When cuprous nitride (Pm-3m, No. 221) is calculated with r2SCAN, the calculated density is 6.26 g/cc, the E_hull (compound itself excluded from the hull) is 242 meV/atom and the cohesion energy is 3.88 eV atom⁻¹. In experiments on Cu3N (Pm-3m), the density is 5.84 g/cm³ (D0_9).

When CuZn2GaSe4 (P2221) is calculated with r²SCAN+rVV10, the calculated density is 5.48 g/cc and the cohesion energy is 3.36 eV atom⁻¹.